Calculated properties

RPBE//rev-vdW-DF2 run on N₂H₄ adsorbed on Ru(0001) precovered with 1.3 cod per nm², 1.59 nm² cell, cod: 1,5-cyclooctadiene (remark: the same calculation in rev-vdW-DF2 missed its lab check on clean surfaces) finished: chemisorption or physisorption energy (negative if bound) = -0.40 eV
r2SCAN ΔSCF on r2SCAN+rVV10 geometries run on Mo(110) (clean surface), C atom (bonded to 2 H, C and P) of intact adsorbed BuPO3H2, 0.65 nm⁻² coverage (remark: not checked against measurements; a charge-transfer final state, so the main line may lie higher) finished: core-level C 1s binding-energy shift (relative to C bonded to 2 H, C and P in gaseous BuPO3H2, after adding the adsorbate-free surface's work function) = -0.12 eV, final-state (screening) part of the C 1s shift (relative to C bonded to 2 H, C and P in gaseous BuPO3H2, after adding the adsorbate-free surface's work function) = -1.59 eV
ωB97M-V/SMD//B3LYP-D4 run on first transition state in the aqueous cleavage of the Si-N bond of Si(NHSiH3)F2-NHSiH3 (a cluster model of silicon nitride) by HO2⁻ (keeping its O-O bond), 3 further explicit waters, etchant at 1 mol/L, associative path; at this point: Si-O forms finished: WBI of the Si–N bond to the leaving group = 0.82, IAO partial charge of the central Si = 1.93 e, leaving-nitrogen IAO charge = -1.20 e, Wiberg index of the developing Si···O bond = 0.08
r2SCAN+rVV10 run on substitutional defect Fe_Zr in an unsupported 1T-ZrS₂ sheet one monolayer thick (remark: such values missed their lab check) finished: (1-/1+) thermodynamic transition level above the valence band edge = 0.36 eV, (1-/1+) thermodynamic transition level below the conduction band edge = 1.18 eV, charge-state transition energy E(+1/-1) on the absolute vacuum scale = -6.44 eV
PBEsol ΔSCF on HSE06 geometries run on SiO₂/Si₀.₇₅Ge₀.₂₅(001) stack with the Si₀.₇₅Ge₀.₂₅ coherently strained to silicon, O atom (bonded to 2 Si at 1.61 to 1.67 Å with an angle of 131°; 3.1 Å from the defect's centre; 1.5 Å into the amorphous SiO2 from the interface) at a Si dangling bond (backed by two Si and one Ge, a centre of the Pb family) (charge -1; 0.7 Å into the Si0.75Ge0.25 from the interface) in a stack (remark: atoms' shifts narrowly missed their lab check; one small model of the interface; the alloy is an ordered stand-in) finished: oxygen 1s binding energy minus its average over the interior of the amorphous SiO₂ lacking the defect = -1.42 eV, O 1s initial-state shift with respect to the average binding energy in the interior of the amorphous SiO₂ without the defect = -0.53 eV, total minus initial-state O 1s BE shift, both measured from the mean line inside the amorphous SiO₂ with the defect absent = -0.89 eV
PBEsol on r2SCAN geometries run on tantalum metal (Im3̄m), Be impurity (remark: the same calculation in r2SCAN missed its lab check on differences between solutes) finished: equilibrium activation enthalpy of vacancy-assisted diffusion, with its most stable site as the zero of energy = 3.71 eV
RPBE run on W replacing Cu at the coincidence-site interface joining the Al-terminated (001) face of θ-CuAl₂ to the (001) face of TiN, interfacial solute density of one atom per 0.72 nm², 1:4 surface cells in coincidence at 0°, TiN side strained by 0.3% and 0.3% (remark: not checked against measurements; an idealized interface, with no sites tried inside the TiN) finished: energy change on moving the solute from a substitutional site in bulk CuAl₂ to the most stable segregation site = -0.75 eV
LC-ωPBE-D3(BJ)/SMD//B3LYP-D4 run on aqueous cleavage of the Si-Ge bond of SiH-Ge at a corner of a ten-atom cage cut from silicon and capped with H, as on a (111) face, with Si elsewhere (a cluster model of SiGe) by F⁻, 3 extra explicit H2O, [etchant] = 1 M, associative pathway (remark: this method missed its lab check) finished: free energy of the pre-reaction complex with respect to the isolated reactants at 25 °C = 31.2 kJ/mol, Gibbs free energy of the first transition state (Si-F bond formation) relative to the separated reactants at 25 °C = 65.3 kJ/mol, Gibbs energy change from the separated reactants to the first intermediate (adduct) at 25 °C = 60.0 kJ/mol, G(INT2) − G(separated reactants) at 25 °C (bond broken, new group on the center) = 97.2 kJ/mol, free energy of the third intermediate, with the bond cleaved and a new group attached to the centre, with respect to the isolated reactants at 25 °C = 109.9 kJ/mol, free energy of the H-transfer transition state TS4 relative to the isolated reactants at 25 °C = 113.9 kJ/mol
RPBE on r2SCAN geometries run on niobium disilicide (P6₂22), copper incorporated on the silicon sublattice (Cu_Si) (remark: not checked against measurements) finished: solution energy of Cu relative to bulk Cu and bulk Si = 1.08 eV
r2SCAN+rVV10 run on isolated Ni adatom on Rh(111) under 1.5% biaxial compressive strain (remark: not checked against measurements; functionals disagree on its spin; the slab's magnetism may be an artefact) finished: adatom migration barrier for hopping in the most favorable direction = 0.185 eV
PBE0-D3(BJ)/SMD//B3LYP-D4 with no outer waters and a literature proton hydration energy run on ionization equilibrium [Pb(C₃H₃O₄)(H₂O)₃]⁺ ⇌ H⁺ + [Pb(C₃H₂O₄)(H₂O)₃] in aqueous media, ligand, in any protonation state: malonate (remark: the same calculation in ωB97M-V/SMD missed its lab check; the method's mean absolute error on like measurements is 4.1 log units) finished: pKa value at 25 °C = 4.5
DD-RSH-CAM run on InAlP₂ (P4̄m2), silicon in an interstitial position (Siᵢ) (remark: a lower state may be missing; this method missed its lab check) finished: (0/2+) thermodynamic transition level above the valence band edge = 1.28 eV, (0/2+) thermodynamic transition level below the conduction band edge = 1.09 eV
PBE0-D3(BJ)/SMD//B3LYP-D4 run on aqueous cleavage of the Si-Ge bond of Si(OH)2-Ge on an edge of a ten-atom cage cut from silicon and capped with H, as on a (100) face, with Si elsewhere (a cluster model of SiGe) by OH⁻, 3 extra explicit H2O, [etchant] = 1 M, associative pathway (remark: this method missed its lab check) finished: free energy of the pre-reaction complex with respect to the isolated reactants at 25 °C = -27.2 kJ/mol, Gibbs free energy of the first transition state (Si-O bond formation) relative to the separated reactants at 25 °C = 39.5 kJ/mol, Gibbs energy change from the separated reactants to the first intermediate (adduct) at 25 °C = -1.8 kJ/mol, G(INT2) − G(separated reactants) at 25 °C (bond broken, new group on the center) = -54.0 kJ/mol, relative Gibbs energy of the third transition state (hydrogen transfer, 25 °C, separated reactants = 0) = -27.3 kJ/mol, Gibbs free energy of the product complex relative to the separated reactants at 25 °C = -78.4 kJ/mol
r2SCAN with a full core hole run on In-Ga-O in the amorphous phase (In:Ga at. ratio 1:1), O atom (neighbours Ga at 1.84 Å (which has 4 O), Ga at 1.88 Å (3 O), In at 2.17 Å (6 O); 2.49 Å from the defect) at an O vacancy (charge 0; the missing O was bonded to 1 In and 2 Ga; nearest metals Ga at 1.5 Å, In at 1.6 Å, Ga at 2.6 Å, Ga at 3.3 Å and In at 3.4 Å), broadened by 1 eV, energy scale aligned to the experimental peak of ZnO (remark: not checked against measurements; a learned potential made the glass) finished: O K-edge absorption cross section at the 1st of 2 peaks = 0.88 Mb, O K-edge XANES peak height (absolute cross section, 2nd of 2 peaks) = 0.90 Mb
r2SCAN+rVV10 run on (110)-oriented silicon with hydrogen surface termination outside the reaction site, band of the symmetric Si-Cl stretch of Cl bonded to Si (mixed with the Si-Si stretch of SiH bonded to two Cl and Si; one mode per cell) at the reacting site after the step SiHCl3(g) → SiHCl2* + Cl* (at two bonded surface atoms (bare Si and bare Si)), cell area 1.3 nm² (remark: the product may have lower forms) finished: portion of the band attributable to the stated motion = 73 %
harmonic transition-state theory on rev-vdW-DF2 run on SiH₃OCH(CH₃)₂* dissociation into CH₃CH(CH₃)O* and SiH₃* on the Si/Ti-terminated Ti₅Si₃(0001) surface (remark: this method missed its lab check on barriers; the program warned about an electronic state; the barrier may be too low, as DFT didn't follow the whole path; it probably has a faster way to split) finished: lg(k_fwd/s⁻¹) at 200 °C = 10.3, lg(k_fwd/s⁻¹) at 300 °C = 10.8, lg(k_fwd/s⁻¹) at 400 °C = 11.2, base-10 logarithm of the per-site reverse rate constant in s⁻¹ at 300 °C and unit coverages = -1.0, log10 of the fraction of gas-phase collisions with the surface that lead to reaction at 300 °C = 0.0
harmonic transition-state theory on rev-vdW-DF2 run on dissociation of adsorbed Al(N(CH₃)₂)Br₂ into adsorbed AlBr₂ and adsorbed N(CH₃)₂ on Al-terminated D023-ZrAl₃(110) (remark: this method missed its lab check on barriers) finished: lg(k_fwd/s⁻¹) at 200 °C = 5.5, lg(k_fwd/s⁻¹) at 300 °C = 6.9, lg(k_fwd/s⁻¹) at 400 °C = 7.9, base-10 logarithm of the per-site reverse rate constant in s⁻¹ at 300 °C and unit coverages = 6.2, log10 of the fraction of gas-phase collisions with the surface that lead to reaction at 300 °C = 0.0
PBEsol on HSE06 geometries run on wurtzite gallium(III) nitride (P6₃mc), manganese-oxygen pair (Mn_Ga–O_N), charge 0, spin 5/2, about Cs symmetry, nucleus: Ga with 4 N at 1.90 to 1.96 Å, 3.2 Å from the atom with the most spin finished: ⁶⁹Ga quadrupole coupling constant = -10.3 MHz, spin-up minus spin-down electron count in the atom's Voronoi cell = 0.013 electrons
LAK + Landauer transport run on Al at the Σ9 (114)[11̄0] symmetric tilt boundary in body-centred cubic W, substitutional at W site, 4.69 solute atoms/nm² (remark: the same calculation in r2SCAN missed its lab check on pure metals' clean boundaries; may not be converged) finished: segregation-induced change in GB specific resistance = 0.52 fΩ m², specific resistance = 2.07 fΩ m², mean probability of electron backscattering at the interface = 61.2 %, specific Landauer conductance (per unit area) = 0.2964 ×10¹⁵ S/m²
DD-r2SCAN run on wurtzite AlN (P63mc), As on Al's site, net spin 0 μB at charge 0 and 1 μB at charge -1 (remark: one charge is never the lowest (negative U); such values missed their lab check) finished: 0 K emission peak width (FWHM) for capture of a VBM hole by the -1 charge state = 0.55 eV
r2SCAN meta-GGA run on In-Ga-O in the amorphous phase (In:Ga at. ratio 1:5), In atom (bonded to 6 O; 3.76 Å from the defect) at an O vacancy holding one H (charge +1; as H on metal; the missing O was bonded to 3 Ga; nearest metals Ga at 1.9 Å, Ga at 2.1 Å, Ga at 2.4 Å, Ga at 3.4 Å and Ga at 3.6 Å) (remark: not checked against measurements; a learned potential made the glass; includes a lasting rearrangement of the glass; without the cell's charged background, about 0.2 eV higher per unit of positive charge; with the core hole its sign may differ) finished: initial-state In 1s core-level binding energy shift relative to the In average in the defect-free film = -0.13 eV, In 1s binding energy shift without final-state effects, relative to the same atom in the absence of the defect = 0.25 eV
RPBE//rev-vdW-DF2 run on H₂_ad → 2 H_ad on Ir(211) with a preadsorbed O layer of 9.1 atoms nm⁻², surface cell area 1.09 nm² (remark: the layer has a lower arrangement that the search missed; the search may have missed a lower arrangement of the layer; the saddle is mainly another motion than the bond's breaking; the clean surface's value is doubtful) finished: change in apparent activation energy relative to the clean surface, both measured from the gas phase = 0.15 eV
ωB97M-V/SMD//B3LYP-D4 run on second transition state for Si-N bond cleavage in the silicon nitride cluster model Si(NH₂)₂(OH)-NHSiH₃ by H₃PO₄ in water, 4 further explicit waters, etchant at 1 mol/L, associative path; at this point: 3 H transfers finished: WBI of the Si–N bond to the leaving group = 0.77, IAO partial charge of the central Si = 1.76 e, leaving-nitrogen IAO charge = -1.18 e
HISS + transition-state theory with a kT/h prefactor run on O-vacancy defect near the Al₂O₃–In₀.₅Ga₀.₅As(001) (cation-terminated) interface, 1.0 Å into the amorphous Al2O3 from interface 1, the upper cation-terminated (001) face of In0.5Ga0.5As against Al2O3, total charge 0, reaction: the O vacancy + H2 → 2 H on its cations (remark: one path at one site in one model; not checked against measurements) finished: decadic logarithm of the forward rate constant in 1/s, corrected for zero-point energy, at 125 °C = 8.0, decadic logarithm of the forward rate constant in 1/s, corrected for zero-point energy, at 400 °C = 10.2, log10 of the ZPE-corrected reverse rate constant in s⁻¹ at 125 °C = -10.7, log10 of the ZPE-corrected reverse rate constant in s⁻¹ at 400 °C = -0.8
HISS + transition-state theory with r2SCAN prefactors run on one H trapped in an O vacancy in amorphous Ga₂O₃, site-averaged (remark: a learned potential made the glass; not checked against measurements) finished: log₁₀ Γ (Γ in s⁻¹), minimum-barrier H hop between metal sites, charge +1, T = 400 °C = 0.4
HSE06 hybrid DFT run on H interstitial near the Al₂O₃–Si(001) interface, a-Al₂O₃, 0.8 Å from interface 2 (bottom Si(001) face against Al₂O₃), 1 O neighbours for q = +1, 1 Si neighbours for q = -1 (remark: one site in one model; the defect moves or rebonds away from this site) finished: net magnetic moment (spin only) in charge state 0 = 1 μB, d(H–H), shortest bond of the H atom, q = 0 = 0.761 angstrom, q_IAO(H), charge state 0 = 0.02 e, Hirshfeld spin moment of the Si atom carrying the most spin, charge state 0 = 0.50 μB
HISS run on interstitial H near the interfaces of the Si(001)/SiO₂/ZrO₂ stack, 2.4 Å into the amorphous ZrO2 from interface 2, the first interface of SiO2 with ZrO2, bonded to 1 O at charge +1, bonded to 2 Zr at charge -1, Fermi level at the VBM of Si, against H2 molecules (remark: one site in one model; not converged with the cell's size; not checked against measurements) finished: defect formation energy E_f for q = +1 = -0.84 eV
optB88-vdW//rev-vdW-DF2 run on dissociation of adsorbed Al(CH₃)₃ into adsorbed Al(CH₃)₂ and CH₃ on the Al/Co-terminated CoAl(110) surface already bearing 6.6 CH₃ per nm², surface cell area 0.91 nm² (remark: the same calculation in rev-vdW-DF2 missed its lab check on clean surfaces' barriers; the layer rearranges into a higher form than its reference, and a lower one may exist; only an estimate, as no saddle converged; it binds differently on the clean surface; DFT didn't follow the whole path; the clean surface's value is doubtful) finished: change in apparent activation energy relative to the clean surface, both measured from the gas phase = 2.39 eV
LC-ωPBE-D3(BJ)/SMD//B3LYP-D4 run on aqueous cleavage of the Si-C bond of Si(OH)₃-CH₂F (a cluster model of a low-k film, as made or after a plasma) by OH⁻, 3 extra explicit H2O, [etchant] = 1 M, associative pathway (remark: this method missed its lab check) finished: free energy of the pre-reaction complex with respect to the isolated reactants at 25 °C = -7.2 kJ/mol, Gibbs free energy of the first transition state (Si-O bond formation) relative to the separated reactants at 25 °C = 41.2 kJ/mol, Gibbs energy of the addition intermediate at 25 °C measured from the isolated reactants = 12.2 kJ/mol, free energy of the second transition state (Si–C bond breaking and hydrogen transfer) relative to the isolated reactants at 25 °C = 106.7 kJ/mol, Gibbs free energy of the product complex relative to the separated reactants at 25 °C = -108.1 kJ/mol
PBEsol on HSE06 geometries run on rutile germanium oxide (P4₂/mnm), arsenic incorporated on the germanium sublattice (As_Ge), charge 0, spin 1/2, about D2h symmetry, nucleus: O with 3 Ge at 1.87 to 1.91 Å, 4.42 Å from the atom with the most spin, mean of 8 alike (remark: this charge is never the stable one) finished: ¹⁷O hyperfine coupling (A_xx + A_yy + A_zz)/3 = -11.8 MHz, ¹⁷O anisotropic hfi parameter (A∥ − a)/2 = -0.89 MHz, ¹⁷O NQCC = 7.79 MHz, spin-up minus spin-down electron count in the atom's Voronoi cell = 0.007 electrons
r2SCAN+rVV10 run on amorphous Ta2O5, one He atom, at one cell's bottleneck, in a ring of 6 Ta and 6 O atoms, centred 1.73 Å from the nearest atom of the undisturbed glass, closest contact He to O 2.09 Å (remark: a learned potential made the glass) finished: hop distance over the barrier = 3.8 angstrom, max. net displacement of a matrix atom in the diffusion jump = 0.2 angstrom, migration energy E_m for that individual jump from its shallower side, computed with coarser settings = 0.14 eV, energy barrier for that single jump from its lower-energy side at coarser settings = 0.73 eV
RPBE//rev-vdW-DF2 run on reaction Ni(EtCp)2* → Ni(cyclo[C(CHCH3)CHCHCHCH])(EtCp)* + H* on Al-terminated Ni2Al3(10-11) finished: E_TS − E_IS, with the adsorbed reactant as initial state = 1.17 eV, E_TS relative to the gas-phase reactant = 0.49 eV